When an Au-for-C substitution in tantalum(IV) carbide (TaC) (Fm-3m, cubic) is calculated with optB86b-vdW on r²SCAN geometries (remark: not checked against measurements), the E_sol(Au), μ_Au = E_bulk(Au), μC = E(diamond) is 5.35 eV.
When the Mg interstitial in tungsten monocarbide (WC) (P-6m2, hexagonal) is calculated with RPBE on r²SCAN geometries (remark: not checked against measurements), the heat of solution of Mg from bulk magnesium is 8.91 eV.
When a Pt-for-N substitution in dititanium nitride (Ti₂N) (P4₂/mnm, tetragonal) is calculated with PBEsol on r²SCAN geometries (remark: not checked against measurements), the Pt impurity formation energy, referenced to bulk Pt and N₂ is 6.91 eV.
We ran r2SCAN on an extra Ru atom in amorphous TiO2 (charge 0, mean over cells' lowest sites) (remark: not checked against measurements; a learned potential made the glass) and found that its formation energy with μ_Ru = E(bulk Ru) is 2.09 eV and its solution energy relative to an isolated Ru atom is -4.18 eV.
We ran PBE0-D3(BJ) on r²SCAN+rVV10 geometries on one N2 molecule in densified amorphous SiO₂ network (at one cell's lowest site, centred 2.97 Å from the nearest atom of the undisturbed glass, closest contact N to O 2.97 Å) (remark: not checked against measurements; the glass is a bond-switching model) and found that its solution energy (relative to the free gas, negative if bound) is -0.24 eV.
We ran r2SCAN on an extra Al atom in amorphous TiB2 (relaxed from the largest voids, mean over sites) (remark: not checked against measurements; a learned potential made the glass; the glass settled further at some sites) and found that its formation energy with μ_Al = E(bulk Al) is -0.09 eV.
We ran PBEsol on rescaled r²SCAN geometries on interstitial N in RhAl (Pm-3m) (most stable site, N taken from N2 gas) (remark: not checked against measurements) and found that its solution energy E_sol excluding zero-point energy is 2.65 eV and its energy of dissolution (r2SCAN ZPVE included) is 2.67 eV.
We ran r²SCAN+rVV10 on rescaled r²SCAN geometries on the C interstitial in elemental rhodium (Rh) (Fm-3m, cubic) (most stable site, C next to 6 Rh, C taken from CH4 with release of H2) (remark: the same calculation in r2SCAN missed its lab check on heats of solution) and found that its solution energy E_sol excluding zero-point energy is 2.25 eV and its energy of dissolution (r2SCAN ZPVE included) is 1.68 eV.
When the V_Al–Br complex in nickel monoaluminide (NiAl) (Pm-3m, cubic) (Br next to 8 Ni and 6 Al, including the vacancy's formation, Br taken from HBr with release of H2, removed Al referred to the pure element) is calculated with RPBE on rescaled r²SCAN geometries (remark: not checked against measurements), the solution energy E_sol excluding zero-point energy is 4.75 eV and the energy of dissolution (r2SCAN ZPVE included) is 4.74 eV.
We ran rev-vdW-DF2 on r²SCAN+rVV10 geometries on one H2O molecule in organosilicate glass (SiCOH) with two methyl groups to three Si (modelled as Si27C18O45H54) (at one cell's lowest site, centred 2.63 Å from the nearest atom of the undisturbed glass, closest contact H to O 2.05 Å) (remark: not checked against measurements; the glass is a bond-switching model) and found that its solution energy (relative to the free gas, negative if bound) is -0.51 eV.
We ran optB86b-vdW on r²SCAN geometries on Si on W's site in W (Im-3m) (remark: not checked against measurements) and found that its heat of solution of Si from bulk silicon is 0.43 eV.
We ran r²SCAN on r²SCAN+rVV10 geometries on one triplet O2 molecule in PSG with a 1:8 P:Si atomic ratio (modeled as Si₃₂P₄O₇₄) (at one cell's lowest site, centred 3.21 Å from the nearest atom of the undisturbed glass, closest contact O to O 3.22 Å) (remark: not checked against measurements; the glass is a bond-switching model; the search can miss sites where the gas takes an electron or reacts) and found that its solution energy (relative to the free gas, negative if bound) is -0.13 eV.
We ran optB86b-vdW on r²SCAN geometries on a Cu-for-N substitution in TaTiN₂ (I4₁/amd, tetragonal) (an ordered alloy) (remark: not checked against measurements) and found that its Cu impurity formation energy, referenced to bulk Cu and N₂ is 5.64 eV.
When one CO molecule in organosilicate glass (SiCOH) with one methyl group to each Si (modelled as Si22C22O33H66) (at one cell's lowest site, centred 2.7 Å from the nearest atom of the undisturbed glass, closest contact O to H 2.52 Å) is calculated with PBE0-D3(BJ) on r²SCAN+rVV10 geometries (remark: not checked against measurements; the glass is a bond-switching model), the solution energy (relative to the free gas, negative if bound) is -0.25 eV.
We ran r2SCAN on interstitial Ru in amorphous ZrO₂ (charge 0, mean over cells' lowest sites) (remark: not checked against measurements; a learned potential made the glass) and found that its formation energy with μ_Ru = E(bulk Ru) is 2.94 eV and its solution energy relative to an isolated Ru atom is -3.34 eV.
When the V_C–O complex in AlTi₂C (P6₃/mmc, hexagonal) (O next to 6 Ti, including the vacancy's formation, O taken from H2O with release of H2, removed C referred to the pure element) is calculated with r²SCAN+rVV10 on rescaled r²SCAN geometries (remark: not checked against measurements), the solution energy E_sol excluding zero-point energy is -1.29 eV and the energy of dissolution (r2SCAN ZPVE included) is -1.51 eV.
When one CO molecule in borophosphosilicate glass with three B and two P to 14 Si (modelled as Si28B6P4O75) (at one cell's lowest site, centred 3.03 Å from the nearest atom of the undisturbed glass, closest contact O to O 2.83 Å) is calculated with PBE0-D3(BJ) on r²SCAN+rVV10 geometries (remark: not checked against measurements; the glass is a bond-switching model), the solution energy (relative to the free gas, negative if bound) is -0.27 eV.
We ran RPBE on rescaled r²SCAN geometries on the N interstitial in aluminium (Al) (Fm-3m, cubic) (most stable site, N next to 4 Al, N taken from NH3 with release of H2) (remark: the same calculation in r2SCAN missed its lab check on heats of solution) and found that its solution energy E_sol excluding zero-point energy is 0.47 eV and its energy of dissolution (r2SCAN ZPVE included) is 0.07 eV.
We ran PBEsol on r²SCAN geometries on a Co-for-Al substitution in AlTiN₂ (I4₁/amd, tetragonal) (an ordered alloy) (remark: not checked against measurements) and found that its defect formation energy of dissolved Co, chemical potentials fixed by bulk Co and bulk Al is 2.56 eV.
We ran DD-PBE0 on r²SCAN geometries on interstitial Mo in amorphous Ga₂O₃ (charge +5, Fermi level at mid-gap, mean over cells' lowest sites) (remark: not checked against measurements; a learned potential made the glass) and found that its solution energy relative to an isolated Mo atom is -7.98 eV.
We ran RPBE on rescaled r²SCAN geometries on F trapped at a vacancy of Al in Mo3Al (Pm-3n) (F next to 5 Mo, including the vacancy's formation, F taken from HF with release of H2, removed Al referred to the pure element) (remark: not checked against measurements) and found that its solution energy E_sol excluding zero-point energy is 5.27 eV and its energy of dissolution (r2SCAN ZPVE included) is 5.21 eV.
We ran PBE0-D3(BJ) on r²SCAN+rVV10 geometries on one Kr atom in Si₂N₂O glass (at one cell's lowest site, centred 2.68 Å from the nearest atom of the undisturbed glass, closest contact Kr to N 2.81 Å) (remark: not checked against measurements; a learned potential made the glass; bonds of the glass change; counted from a lower form of the glass) and found that its solution energy (relative to the free gas, negative if bound) is 0.52 eV.
We ran RPBE on rescaled r²SCAN geometries on the B interstitial in titanium disilicide (TiSi₂) (Fddd, orthorhombic) (most stable site, B next to 4 Si and 2 Ti, B taken from α-rhombohedral B) (remark: not checked against measurements) and found that its solution energy E_sol excluding zero-point energy is 0.67 eV.
When one Xe atom in Si₄O₅N₂ glass (at one cell's lowest site, centred 2.12 Å from the nearest atom of the undisturbed glass, closest contact Xe to O 3.06 Å) is calculated with r²SCAN on r²SCAN+rVV10 geometries (remark: not checked against measurements; a learned potential made the glass; bonds of the glass change), the solution energy (relative to the free gas, negative if bound) is 0.70 eV.